amorphous SiO2, reaction Si-O + H2S → Si-SH + H-O of one molecule with one Si-O bond, lowest found in a search over such bonds / r2SCAN+rVV10 (remark: barely checked against measurements; a learned potential made the glass; probably about 0.2 eV too low, to judge by coupled cluster on molecules) / transition-state energy (relative to the free gas and the empty glass) 1.00 eV
bare Ru(0001), reaction [C5H7O2]* + Ru(PhEt)(Et-chd) → [C5H7O2]Ru(PhEt)* + Et-chd (Ru(PhEt)(Et-chd) = (1-ethyl-1,4-cyclohexadiene)(ethylbenzene)ruthenium) at a full inhibitor layer of acetylacetone (enol) (bound by Hacac → C5H7O2* + ½ H2; 2.5 per nm²), 1.57 nm² cell / rev-vdW-DF2//r2SCAN+rVV10 (remark: not checked against measurements; from a constrained structure, not a true saddle; the constraint may raise the top; the true top may be higher) / transition-state energy (relative to the separated reactants) 1.90 eV / activation barrier (from the adsorbed state) 2.80 eV